Computed values

- hydrogen interstitial close to the amorphous HfO2/amorphous In2O3 interface, site in a-In2O3 at 0.9 Å from interface no. 1, bound to 1 O in the +1 state and to 2 In in the -1 state: TASK (remark: one site in one model; shallow levels aren't counted) stable charge across the gap of amorphous In2O3 1 e